compound; space group; functional; result
Hg1 I4 Tl2; I-42m; r²SCAN with spin-orbit coupling; "CBM Rashba splitting parameter calculated with r²SCAN 0.21 eV Å; single-axis share of the spin texture at the conduction band minimum in r²SCAN 50 %; overall uniaxial spin fraction at the conduction band minimum in r²SCAN 50 %; valley splitting at the valence band maximum (r2SCAN) 0.000 meV"
Ag1 Mg1 Sb1; F-43m; r2SCAN; formation energy per atom -0.25 eV/atom